Computed values

r2SCAN+rVV10 gives Bi2Ba3 (I-42d, #122) a mean Bader charge (Ba) of 1.22 e and a mean Bader charge (Bi) of -1.84 e. r2SCAN shifted to the HSE06 gap predicts that GaMgFrF6 (Imma, #74) has an onset of direct absorption at 1 per μm of 8.23 eV, a calculated onset above band gap of 0.23 eV, an onset of direct absorption at 10 per μm of 9.26 eV, a direct absorption at 589 nm of 0.00 per μm and an efficiency of an ideal solar cell 0.5 μm thick by direct absorption of 0.0 %. r²SCAN gives Al6Ni6Ti (Immm, #71) a magnetisation of 0.11 T and a spin polarisation at Fermi level of 25 %. r²SCAN gives IrSc2Si3 (Cm, #8) an interband ε2 (0.5 eV) of 44, an interband ε2 (0.75 eV) of 54, an interband ε2 (1 eV) of 47, an interband ε2 (1.25 eV) of 35, an interband ε2 (1.5 eV) of 27 and an interband ε2 (2 eV) of 23.